DFT results

Task: estimate the r2SCAN meta-GGA result for monoclinic Br2Cl2FrK2Rb [P2/m, no. 10].
Answer: theoretical density 3.326 g/cm³, mean nearest-neighbour (NN) spacing 3.298 Å, lattice parameter a 8.285 Å, lattice parameter b 4.733 Å, lattice constant c 8.356 Å and β (conventional cell) 109.8 deg

Task: estimate the DFT-LDA result for a neutral V_Pu center in AuCu3-type Al3Pu (32-atom simulation cell, Pu-rich chemical potentials).
Answer: formation energy E_f 2.87 eV